Calculated properties

DD-PBE0 on HSE06 geometries predicts that Cd on Ga's site next to S on N's site in wurtzite GaN (P63mc) (charge +1, spin 1/2, about C1 symmetry, nucleus: Ga with 4 N at 1.93 to 1.95 Å, 1.95 Å from the atom with the most spin, the higher in isotropic coupling's size of 2 such) has a ⁶⁹Ga nuclear quadrupole coupling eQV_zz/h of 10.2 MHz and an integrated spin magnetization in the atom's Voronoi volume of -0.005 electrons. DFT-HSE06 gives the Ca(Ga)-In(Ga) complex in beta-Ga2O3 (charge 0, spin 1/2, on the Ga site with 6 O at a mean 2.00 Å and the Ga site with 6 O at a mean 2.00 Å, about C1 symmetry, nucleus: Ga with 6 O at 1.94 to 2.08 Å, 4.39 Å from the atom with the most spin) a ⁶⁹Ga nuclear quadrupole coupling eQV_zz/h of 11.7 MHz, an EFG asymmetry parameter η of 0.32, an integrated spin magnetization in the atom's Voronoi volume of 0.000 electrons and a d-projected spin magnetization within the atom's PAW sphere of 0.001 electrons.